DFT results

Calculations on TiNbCo10 [C2/m] with DFT (r2SCAN) (remark: doubtful) yield a mean distance from Ti to its 12 nearest neighbours of 2.577 Å and a mean distance from Nb to its 12 nearest neighbours of 2.587 Å.

Calculations on Mg6NbPb3Ti2 [C2/m] with DFT (r2SCAN) yield a mean distance from Ti to its 12 nearest neighbours of 3.071 Å and a mean distance from Nb to its 12 nearest neighbours of 3.072 Å.